First-principles data

compound, system, functional, remark, Co 2p3/2 XPS peak position on a Fermi-referenced binding-energy scale calibrated with one measured line [eV]
bare CoSi₂(111) slab whose topmost trilayer is Si–Co–Si, "surface Co atom (bonded to 7 Si, and to Si of the adsorbate; 0.4 Å below the adsorbate-free surface's top heavy atom) beside reacted Si2Cl6 (split into Cl5Si2 (on Co) and Cl (on Co and Si)), θ = 0.91 nm⁻²", PBEsol ΔSCF on r2SCAN+rVV10 geometries, "its lab check passed, but had no case like this; its calibration, in a metal, may not carry over; other products may be lower", 778.71
adsorbate-free Co (0001) facet, "surface Co atom (bonded to H and 9 Co; level with the adsorbate-free surface's top heavy atom; one of 6 alike) beside reacted AsH3 (split into As (on Co) and 3 × H (on Co)), θ = 1.19 nm⁻²", r2SCAN ΔSCF on r2SCAN+rVV10 geometries, "its lab check passed, but had no case like this; its calibration, in a metal, may not carry over; other products may be lower; about the mean of a spin-split line", 778.38